crystal, symmetry, functional, result
AuS, C2/c, r2SCAN meta-GGA, electric field gradient Vzz at S 5.82 ×10²¹ V/m²; S quadrupolar asymmetry parameter ηQ 0.37; absolute value of the nuclear quadrupole coupling constant of sulfur 9.77 MHz; highest NQR transition frequency for S 4.99 MHz
BiNi2Se3, P-3m1, r2SCAN meta-GGA, electric field gradient Vzz at Bi 17.5 ×10²¹ V/m²; Bi quadrupolar asymmetry parameter ηQ 0.20; absolute value of the nuclear quadrupole coupling constant of bismuth 178 MHz; highest NQR transition frequency for Bi 29.6 MHz; electric field gradient Vzz at Se -6.12 ×10²¹ V/m²; Se quadrupolar asymmetry parameter ηQ 0.40
Na₂(OH)I, P2₁/m, r2SCAN meta-GGA, electric field gradient Vzz at O 13.0 ×10²¹ V/m²; O quadrupolar asymmetry parameter ηQ 0.09; absolute value of the nuclear quadrupole coupling constant of oxygen 8.06 MHz; highest NQR transition frequency for O 2.41 MHz; electric field gradient Vzz at H 4.46 ×10²¹ V/m²; H quadrupolar asymmetry parameter ηQ 0.01
Zr₆P₂O, C2/m, r2SCAN meta-GGA, electric field gradient Vzz at P 2.00 ×10²¹ V/m²; P quadrupolar asymmetry parameter ηQ 0.97; electric field gradient Vzz at O 2.19 ×10²¹ V/m²; O quadrupolar asymmetry parameter ηQ 0.57; absolute value of the nuclear quadrupole coupling constant of oxygen 1.36 MHz; highest NQR transition frequency for O 0.385 MHz
Ca₂IrAgN, P4/mmm, r2SCAN meta-GGA, electric field gradient Vzz at N -3.53 ×10²¹ V/m²; N quadrupolar asymmetry parameter ηQ 0.00; absolute value of the nuclear quadrupole coupling constant of nitrogen 1.74 MHz; highest NQR transition frequency for N 1.31 MHz
CoW₂Cl₁₀, Cc, r²SCAN+U+rVV10, electric field gradient Vzz at Co 8.61 ×10²¹ V/m²; Co quadrupolar asymmetry parameter ηQ 0.17; absolute value of the nuclear quadrupole coupling constant of cobalt 87.5 MHz; highest NQR transition frequency for Co 18.7 MHz
Ba2SrSnN, P4/mmm, r²SCAN+rVV10, electric field gradient Vzz at Ba -23.3 ×10²¹ V/m²; Ba quadrupolar asymmetry parameter ηQ 0.26; absolute value of the nuclear quadrupole coupling constant of barium 133 MHz; highest NQR transition frequency for Ba 67.3 MHz; electric field gradient Vzz at Sr -17.3 ×10²¹ V/m²; Sr quadrupolar asymmetry parameter ηQ 0.13
Zr4NiAu, P4/mcc, r2SCAN meta-GGA, electric field gradient Vzz at Zr 6.18 ×10²¹ V/m²; Zr quadrupolar asymmetry parameter ηQ 0.70; absolute value of the nuclear quadrupole coupling constant of zirconium 26.3 MHz; highest NQR transition frequency for Zr 7.31 MHz; electric field gradient Vzz at Ni 2.18 ×10²¹ V/m²; Ni quadrupolar asymmetry parameter ηQ 0.00